compound & case & theory & remark & result \\
\hline
gas-phase protonolysis Al(CH$_{3}$CH(CH$_{3}$)O)(CH$_{3}$)I + HI → Al(CH$_{3}$CH(CH$_{3}$)O)I2 + CH$_{4}$ & - & PW6B95-D3(BJ)//ωB97X-D3(BJ) & - & reaction enthalpy at 298 K -135.5 kJ/mol \\
gas-phase reaction MoO2(acac)2 + C6H5OH → MoO(OC6H5)(acac)2(OH) & second reactant: a molecular model of a phenolic hydroxyl; surface modeled: an oxidised carbon mask, or a resist; acac: acetylacetonate & ωB97M-V//ωB97X-D3(BJ) (ωB97X-V for some structures) & not checked against measurements & reaction enthalpy at 298 K 22.4 kJ/mol; Gibbs energy of reaction at 100 °C and 1 bar 94.5 kJ/mol; Gibbs energy of reaction at 200 °C and 1 bar 114.5 kJ/mol; Gibbs energy of reaction at 300 °C and 1 bar 134.3 kJ/mol; Gibbs energy of reaction at 400 °C and 1 bar 154.0 kJ/mol \\
the gas-phase silylation SnCl4 + Si2Cl6 → Sn(SiCl3)Cl3 + SiCl4 & - & r2SCAN-D4//ωB97X-D3(BJ) & not checked against measurements & reaction enthalpy at 298 K -41.0 kJ/mol \\
gas-phase protolysis Rh(acac)(cod) + HN(CH3)2 → Rh(N(CH3)2)(cod) + Hacac & Hacac: acetylacetone (enol), acac: acetylacetonate, cod: 1,5-cyclooctadiene & PW6B95-D3(BJ)//ωB97X-D3(BJ) & the same calculation in ωB97M-V missed its lab check on transition metals' reaction enthalpies & reaction enthalpy at 298 K 153.2 kJ/mol \\
vapor-phase exchange reaction of RhCl3 with SiH3N(CH3)2 yielding Rh(N(CH3)2)Cl2 and SiH3Cl & - & CCSD(T)//ωB97X-D3(BJ) & not checked against measurements; a ground state's spin is unsure & reaction enthalpy at 298 K -61.5 kJ/mol \\
the gas-phase silylation MoF5 + SiHCl3 → Mo(SiCl3)F4 + HF & - & ωB97M-V//ωB97X-D3(BJ) & not checked against measurements & reaction enthalpy at 298 K 75.9 kJ/mol; Gibbs energy of reaction at 100 °C and 1 bar 84.7 kJ/mol; Gibbs energy of reaction at 200 °C and 1 bar 87.6 kJ/mol; Gibbs energy of reaction at 300 °C and 1 bar 90.5 kJ/mol; Gibbs energy of reaction at 400 °C and 1 bar 93.4 kJ/mol \\
gas-phase proton-transfer reaction SiBr$_{4}$ + H$_{2}$O$_{2}$ → SiBr$_{3}$OOH + HBr & - & PW6B95-D3(BJ)//ωB97X-D3(BJ) & - & reaction enthalpy at 298 K -7.4 kJ/mol \\
gas-phase reaction MoOCl4 + Si(OH)3(Si(OH)3) → MoO(Si(OH)3)Cl3 + SiCl(OH)3 & second reactant: a molecular model of an oxygen vacancy, which is an Si-Si bond; surface modeled: silica & ωB97M-V//ωB97X-D3(BJ) & not checked against measurements; a species has a lower, rearranged form & reaction enthalpy at 298 K -117.5 kJ/mol; Gibbs energy of reaction at 100 °C and 1 bar -121.6 kJ/mol; Gibbs energy of reaction at 200 °C and 1 bar -122.7 kJ/mol; Gibbs energy of reaction at 300 °C and 1 bar -123.8 kJ/mol; Gibbs energy of reaction at 400 °C and 1 bar -125.0 kJ/mol \\
gas-phase Rh(hfac)(CO)$_{2}$ + NH$_{3}$ oxidative addition yielding RhH(hfac)(NH$_{2}$)(CO)$_{2}$ & hfac: hexafluoroacetylacetonate & PBE0-D3(BJ)//ωB97X-D3(BJ) & the same calculation in ωB97M-V missed its lab check on transition metals' reaction enthalpies & reaction enthalpy at 298 K 118.0 kJ/mol \\
gas-phase formation of Al(C$_{2}$H$_{5}$)$_{3}$ and Zn(C$_{2}$H$_{5}$)(CH$_{3}$) from Al(C$_{2}$H$_{5}$)$_{2}$(CH$_{3}$) and Zn(C$_{2}$H$_{5}$)$_{2}$ via ligand exchange & - & ωB97M-V//ωB97X-D3(BJ) & not checked against measurements & reaction enthalpy at 298 K -3.2 kJ/mol; Gibbs energy of reaction at 100 °C and 1 bar 0.2 kJ/mol; Gibbs energy of reaction at 200 °C and 1 bar 1.2 kJ/mol; Gibbs energy of reaction at 300 °C and 1 bar 2.2 kJ/mol; Gibbs energy of reaction at 400 °C and 1 bar 3.2 kJ/mol \\
the gas-phase protolysis SnCl4 + CH3SH → Sn(CH3S)Cl3 + HCl & - & CCSD(T)//ωB97X-D3(BJ) & - & reaction enthalpy at 298 K 8.9 kJ/mol \\
homogeneous gas-phase step Cu(Me-amd) + O ⟶ Cu(CH$_{3}$NC(CH$_{2}$)NCH$_{3}$) + OH, with Me-amd = N,N'-dimethylacetamidinate & Me-amd: N,N'-dimethylacetamidinate & PBE0-D3(BJ)//ωB97X-D3(BJ) & the same calculation in ωB97M-V missed its lab check on transition metals' reaction enthalpies & reaction enthalpy at 298 K -34.1 kJ/mol \\
gas-phase ligand exchange Hf(N(CH3)2)4 + AlH(CH3)2 → HfH(N(CH3)2)3 + Al(N(CH3)2)(CH3)2 & - & PW6B95-D3(BJ)//ωB97X-D3(BJ) & not checked against measurements & reaction enthalpy at 298 K -3.0 kJ/mol \\
formation of W(SiHBrCl)Br4 from WBr5 and SiHCl via gas-phase insertion & - & PW6B95-D3(BJ)//ωB97X-D3(BJ) & the same calculation in ωB97M-V missed its lab check on transition metals' reaction enthalpies; strong spin-orbit coupling is left out; the bond is only partly broken in the product & reaction enthalpy at 298 K -228.9 kJ/mol \\
the gas-phase oxidative addition Rh(C2H4)Cp + GeH4 → RhH(C2H4)(GeH3)Cp & - & r2SCAN-D4//ωB97X-D3(BJ) & the same calculation in ωB97M-V missed its lab check on transition metals' reaction enthalpies & reaction enthalpy at 298 K -180.5 kJ/mol \\
gas-phase reaction of IrCl3 with (CH3)3CNH2 to form Ir((CH3)3CNH)Cl2 by proton transfer and HCl elimination & - & PBE0-D3(BJ)//ωB97X-D3(BJ) & the same calculation in ωB97M-V missed its lab check on transition metals' reaction enthalpies; strong spin-orbit coupling is left out & reaction enthalpy at 298 K -49.2 kJ/mol \\
the gas-phase protolysis Ga(C2H5)2(NH2) + NH3 → Ga(C2H5)(NH2)2 + C2H6 & - & PBE0-D3(BJ)//ωB97X-D3(BJ) & - & reaction enthalpy at 298 K -52.6 kJ/mol \\
gas-phase ligand exchange Hf(N(CH3)2)3Cp + AlH3 → HfH(N(CH3)2)3 + AlH2Cp & - & ωB97M-V//ωB97X-D3(BJ) & not checked against measurements & reaction enthalpy at 298 K 88.5 kJ/mol; Gibbs energy of reaction at 100 °C and 1 bar 73.6 kJ/mol; Gibbs energy of reaction at 200 °C and 1 bar 69.6 kJ/mol; Gibbs energy of reaction at 300 °C and 1 bar 65.6 kJ/mol; Gibbs energy of reaction at 400 °C and 1 bar 61.7 kJ/mol \\
gas-phase proton-transfer reaction Ta(CH$_{3}$)Cl$_{4}$ + HCl → TaCl$_{5}$ + CH$_{4}$ & - & CCSD(T)//ωB97X-D3(BJ) & the same calculation in ωB97M-V missed its lab check on transition metals' reaction enthalpies & reaction enthalpy at 298 K -128.1 kJ/mol \\
the gas-phase ligand exchange BH2Br + AlH3 → BH3 + AlH2Br & - & CCSD(T)//ωB97X-D3(BJ) & not checked against measurements & reaction enthalpy at 298 K -73.1 kJ/mol \\
gas-phase oxidative addition Rh(C2H4)Cp + SiHCl3 → RhH(SiCl3)(C2H4)Cp & - & PW6B95-D3(BJ)//ωB97X-D3(BJ) & the same calculation in ωB97M-V missed its lab check on transition metals' reaction enthalpies & reaction enthalpy at 298 K -199.5 kJ/mol \\
the gas-phase oxidative addition Pt(CH3)2(cod) + PH3 → PtH(CH3)2(PH2)(cod) & cod: 1,5-cyclooctadiene & r2SCAN-D4//ωB97X-D3(BJ) & the same calculation in ωB97M-V missed its lab check on transition metals' reaction enthalpies; a species has a lower, rearranged form; the path may end in a higher isomer of the product & reaction enthalpy at 298 K 38.3 kJ/mol \\
gas-phase ligand exchange MoHCp(CO)3 + AlCl3 → MoCpCl(CO)3 + AlHCl2 & - & ωB97M-V//ωB97X-D3(BJ) & not checked against measurements & reaction enthalpy at 298 K 104.6 kJ/mol; Gibbs energy of reaction at 100 °C and 1 bar 102.7 kJ/mol; Gibbs energy of reaction at 200 °C and 1 bar 102.2 kJ/mol; Gibbs energy of reaction at 300 °C and 1 bar 101.7 kJ/mol; Gibbs energy of reaction at 400 °C and 1 bar 101.2 kJ/mol \\
gas-phase reaction CoCp(CO)2 + SiF(OSiH3)3 → CoF(CO)2 + Si(OSiH3)3(cyclo[CHCHCHCHCH]) & second reactant: a molecular model of a fluoride; surface modeled: silica & PW6B95-D3(BJ)//ωB97X-D3(BJ) & not checked against measurements & reaction enthalpy at 298 K 219.4 kJ/mol \\
gas-phase proton-transfer reaction ScCl2F + HF → ScClF2 + HCl & - & PBE0-D3(BJ)//ωB97X-D3(BJ) & the same calculation in ωB97M-V missed its lab check on transition metals' reaction enthalpies & reaction enthalpy at 298 K -15.0 kJ/mol \\
the gas-phase protolysis Ru(CH2CHCH2)2(cod) + HCl → Ru(CH2CHCH2)(cod)Cl + CH3CHCH2 & cod: 1,5-cyclooctadiene & r2SCAN-D4//ωB97X-D3(BJ) & the same calculation in ωB97M-V missed its lab check on transition metals' reaction enthalpies & reaction enthalpy at 298 K -16.6 kJ/mol \\
gas-phase proton-transfer reaction MoF$_{6}$ + HBr → MoBrF$_{5}$ + HF & - & PBE0-D3(BJ)//ωB97X-D3(BJ) & the same calculation in ωB97M-V missed its lab check on transition metals' reaction enthalpies & reaction enthalpy at 298 K 22.6 kJ/mol \\
gas-phase protolytic ligand exchange between Co(CH$_{2}$CHCH$_{2}$)(CO)$_{3}$ and CH$_{3}$CH(CH$_{3}$)OH forming Co(CH$_{3}$CH(CH$_{3}$)O)(CO)$_{3}$ and CH$_{3}$CHCH$_{2}$ & - & ωB97M-V//ωB97X-D3(BJ) & this method missed its lab check on transition metals' reaction enthalpies & reaction enthalpy at 298 K 19.1 kJ/mol; Gibbs energy of reaction at 100 °C and 1 bar 3.5 kJ/mol; Gibbs energy of reaction at 200 °C and 1 bar 0.3 kJ/mol; Gibbs energy of reaction at 300 °C and 1 bar -2.8 kJ/mol; Gibbs energy of reaction at 400 °C and 1 bar -5.7 kJ/mol \\
gas-phase silylation Ni(CH2CHCH2)Cp + Si2Cl6 → Ni(SiCl3)Cp + SiCl3CH2CHCH2 & - & r2SCAN-D4//ωB97X-D3(BJ) & not checked against measurements; a ground state's spin is unsure & reaction enthalpy at 298 K 53.3 kJ/mol \\
the gas-phase oxidative addition Ir(Me-amd)(CO)2 + CH4 → IrH(Me-amd)(CH3)(CO)2 & Me-amd: N,N'-dimethylacetamidinate & ωB97M-V//ωB97X-D3(BJ) & this method missed its lab check on transition metals' reaction enthalpies & reaction enthalpy at 298 K 36.4 kJ/mol; Gibbs energy of reaction at 100 °C and 1 bar 89.4 kJ/mol; Gibbs energy of reaction at 200 °C and 1 bar 103.5 kJ/mol; Gibbs energy of reaction at 300 °C and 1 bar 117.5 kJ/mol; Gibbs energy of reaction at 400 °C and 1 bar 131.2 kJ/mol \\
gas-phase oxidative addition of SiHCl$_{3}$ to Rh(CH$_{2}$CHCH$_{2}$)(CO)$_{2}$ to form RhH(CH$_{2}$CHCH$_{2}$)(SiCl$_{3}$)(CO)$_{2}$ & - & PBE0-D3(BJ)//ωB97X-D3(BJ) & the same calculation in ωB97M-V missed its lab check on transition metals' reaction enthalpies; a species has a lower, rearranged form & reaction enthalpy at 298 K -45.5 kJ/mol \\
the gas-phase protolysis Nb((CH3)3CN)(N(CH3)2)3 + HI → Nb((CH3)3CN)(N(CH3)2)2I + HN(CH3)2 & - & r2SCAN-D4//ωB97X-D3(BJ) & the same calculation in ωB97M-V missed its lab check on transition metals' reaction enthalpies & reaction enthalpy at 298 K -99.5 kJ/mol \\